Computed values

Within r2SCAN, Bi on Cd's site in zinc-blende CdTe (F-43m) (charge +1) is found to have a Te Bader charge averaged over 4 atoms located 3.0 Å from the center of the defect of -0.58 e and a Cd Bader charge averaged over 11 atoms located 4.7 Å from the center of the defect of 0.59 e.